Calculations on Cd4HgS5 [P3m1] (-1.6% strain applied along the [0001] axis) with DFT-PBEsol yield an orientationally averaged effective hole mass (harmonic average) of 0.258 m₀, a strain-induced change in total energy of 1.408 meV per atom and a uniaxial tensile stress (negative in compression) of -1.008 GPa.
Calculations on VWO5 [I4mm] with PW91 yield an E_f of -2.2 eV per atom.
With vdW-DF-C09, we obtain for GaNb2AsS4 [P-3m1] (remark: doubtful) a density of states within about 0.2 eV of the Fermi energy of 0.381 states/eV per atom.
Calculations on W3Ag [P2/m] with AM05 yield a density of states within about 0.2 eV of the Fermi energy of 0.699 states/eV per atom.
Calculations on RbSn2AsBr2 [P-6m2] with DFT-r2SCAN yield a cell volume per atom of 32 A^3/atom.
Calculations on AgCu4As3S4 [Pm] (at a pressure of 4 GPa) with DFT-PBE yield a cell volume per atom of 18 A^3/atom.
Calculations on Sr2BiNbO6 [Pmm2] with revTPSS (remark: doubtful: it includes the strain energy of another functional's geometry) yield an E_f of -2.3 eV per atom.
Calculations on Sr2TiTaO6 [P4/mmm] with DFT-PBEsol yield an E_f of -3.2 eV per atom.
With GW (G₀W₀@PBE), we obtain for magnesium titanium trioxide (MgTiO3) [P4mm] a calculated energy band gap of 4.6 eV. As measured, MgTiO3 (R-3) has a band gap of 3.7 eV (298 K).
Calculations on Ba3NiP2O9 [P63/mmc] with DFT-r2SCAN yield a maximum site-projected spin moment of 1.740 μ_B.
Calculations on a 2D sheet of germanium(II) selenide (GeSe) with DFT-PBE yield a calculated lowest direct band-gap energy E_dir of 1.125 eV.
Calculations on TaVO5 [Pmc21] with DFT-PBEsol yield a unit-cell edge length a of 3.626 Å, a unit-cell parameter b of 6.975 Å, a c-axis length of 6.517 Å, a D_calc of 6.285 g/cm³ and a ⟨d_NN⟩ of 1.813 Å.